CaFePuO6 (P-31c) | HSE | calculated least direct gap 2.76 eV
Cs3H2I (P-3m1) | r²SCAN+rVV10 shifted to the HSE06 gap | refractive index at long wavelengths 1.71 | electronic permittivity 2.94 | refractive index at 589 nm 1.76 | birefringence at long wavelengths 0.024 | birefringence at 589 nm 0.029 | Abbe number 20
Sr3BiAlO6 (P21/c) | r²SCAN | electrons per atom (filled shells, Bi 6s) 1.6 | band centre from the valence band top (filled shells, Bi 6s) -9.42 eV | electrons per atom (filled shells, Bi 6p) 1.6 | band centre from the valence band top (filled shells, Bi 6p) -4.18 eV | electrons per atom (filled shells, Al 3p) 0.7 | band centre from the valence band top (filled shells, Al 3p) -4.18 eV
RbV5Te8 (C2/m, monoclinic) | r²SCAN+rVV10 | sizes of spin moments (with spin-orbit coupling, V) 2.08 μB | sizes of spin moments (with spin-orbit coupling, Te) 0.14 μB | net spin moment (with spin-orbit coupling) 10.24 μB per formula unit
Rb2Co(H2P2O7)2·2H2O (P-1) | r²SCAN+U | elastic constant (C45) 0.9 GPa | elastic constant (C46) 1.1 GPa | elastic constant (C56) 1.3 GPa
YSc3Cu8 (P3m1, trigonal) | r²SCAN | bulk modulus 110 GPa
MnV3(PO4)4 (Pm, monoclinic) | r²SCAN+U shifted to the HSE06 gap | refractive index at 589 nm (along b) 1.42 | refractive index at 589 nm (at 8° from c) 1.72 | refractive index at 589 nm (nearly perpendicular to the bc plane) 2.03
Ba7In13 (P-3m1, trigonal) | r²SCAN (remark: metallic, and in good metals electrons carry most of the heat) | bulk over shear modulus 1.58 | longitudinal sound speed 3.21 km/s | transverse sound speed 1.88 km/s | mean sound speed 2.09 km/s | Debye temperature 195 K | minimum lattice thermal conductivity 0.38 W/(m K)
BiSc6Se2S3 (C2/m, monoclinic) | r²SCAN | mean Bader charge (Bi) -1.46 e | mean Bader charge (Sc) 1.59 e | mean Bader charge (Se) -1.45 e | mean Bader charge (S) -1.73 e
La5GeS4 (I4/m, tetragonal) | r²SCAN+rVV10 | volume 26.4 Å³/atom
RbNiRhBr6 (P312, trigonal) | r²SCAN+U+rVV10 | hole mass (in the ab plane) 16 m_e | hole mass (along c) 7.8 m_e
sodium orthotellurate (R-3, rhombohedral) | r²SCAN | volume 12.9 Å³/atom